Calculations on CsCN5 [P21/c] with DFT (r2SCAN) yield a number of 5p electrons per cesium atom in filled states of 6.0, a centroid of the occupied Cs 5p PDOS (E_VBM = 0) of -6.42 eV, a number of 2p electrons per carbon atom in filled states of 2.1, a centroid of the occupied C 2p PDOS (E_VBM = 0) of -5.70 eV, a number of 2p electrons per nitrogen atom in filled states of 3.3 and a centroid of the occupied N 2p PDOS (E_VBM = 0) of -3.70 eV.

Calculations on Ag2CrTe4 [Imma] with r2SCAN+rVV10 yield a number of 5p electrons per tellurium atom in filled states of 4.4 and an EF-referenced center of mass of the occupied Te 5p partial DOS of -2.79 eV.

Calculations on Ba2MnO6Pd [R-3m] with r2SCAN+U yield a number of 2p electrons per oxygen atom in filled states of 5.1 and a centroid of the occupied O 2p PDOS (E_VBM = 0) of -2.54 eV.

With DFT (r2SCAN), we obtain for F8MgNa6 [Fm-3m] a number of 2p electrons per fluorine atom in filled states of 5.8 and a centroid of the occupied F 2p PDOS (E_VBM = 0) of -0.67 eV.

Calculations on Be2Si2Yb [P4/nmm] with DFT (r2SCAN) yield a number of 5d electrons per ytterbium atom in filled states of 2.0, an EF-referenced center of mass of the occupied Yb 5d partial DOS of -4.51 eV, a number of 4f electrons per ytterbium atom in filled states of 13.7, an EF-referenced center of mass of the occupied Yb 4f partial DOS of -0.55 eV, a number of 3p electrons per silicon atom in filled states of 2.6 and an EF-referenced center of mass of the occupied Si 3p partial DOS of -3.99 eV.

With DFT (r2SCAN), we obtain for Al3Ni2Th [P6/mmm] a number of 6d electrons per thorium atom in filled states of 3.0, an EF-referenced center of mass of the occupied Th 6d partial DOS of -2.47 eV, a number of 5f electrons per thorium atom in filled states of 0.5, an EF-referenced center of mass of the occupied Th 5f partial DOS of -1.68 eV, a number of 3d electrons per nickel atom in filled states of 8.9 and an EF-referenced center of mass of the occupied Ni 3d partial DOS of -1.97 eV.

With DFT (r2SCAN), we obtain for Mg3PtSc3Si2 [P-62m] a number of 3d electrons per scandium atom in filled states of 1.9, an EF-referenced center of mass of the occupied Sc 3d partial DOS of -1.82 eV, a number of 5d electrons per platinum atom in filled states of 9.3, an EF-referenced center of mass of the occupied Pt 5d partial DOS of -3.55 eV, a number of 3p electrons per silicon atom in filled states of 3.8 and an EF-referenced center of mass of the occupied Si 3p partial DOS of -2.44 eV.

Calculations on InSn2Sr [P4/mmm] with DFT (r2SCAN) yield a number of 5p electrons per tin atom in filled states of 2.9 and an EF-referenced center of mass of the occupied Sn 5p partial DOS of -2.43 eV.

Calculations on CaH2O2 [C2/c] with DFT (r2SCAN) yield a number of 2p electrons per oxygen atom in filled states of 5.2, a centroid of the occupied O 2p PDOS (E_VBM = 0) of -1.81 eV, a number of 1s electrons per hydrogen atom in filled states of 0.3 and a centroid of the occupied H 1s PDOS (E_VBM = 0) of -4.73 eV.

Calculations on CrFeMg14O16 [Pmmm] with r2SCAN+U yield a number of 3d electrons per iron atom in filled states of 6.2, a centroid of the occupied Fe 3d PDOS (E_VBM = 0) of -5.45 eV, a number of 3d electrons per chromium atom in filled states of 4.5, a centroid of the occupied Cr 3d PDOS (E_VBM = 0) of -2.68 eV, a number of 2p electrons per oxygen atom in filled states of 5.5 and a centroid of the occupied O 2p PDOS (E_VBM = 0) of -5.76 eV.

Calculations on Bi2La2O7 [P2_1] with DFT (r2SCAN) yield a number of 5d electrons per lanthanum atom in filled states of 1.1, a centroid of the occupied La 5d PDOS (E_VBM = 0) of -3.22 eV, a number of 4f electrons per lanthanum atom in filled states of 0.2, a centroid of the occupied La 4f PDOS (E_VBM = 0) of -2.36 eV, a number of 6s electrons per bismuth atom in filled states of 1.4 and a centroid of the occupied Bi 6s PDOS (E_VBM = 0) of -8.96 eV.

Calculations on KNaTeO3·3H2O [P31c] with DFT (r2SCAN) yield a number of 5p electrons per tellurium atom in filled states of 2.0, a centroid of the occupied Te 5p PDOS (E_VBM = 0) of -3.52 eV, a number of 2p electrons per oxygen atom in filled states of 5.1 and a centroid of the occupied O 2p PDOS (E_VBM = 0) of -2.77 eV.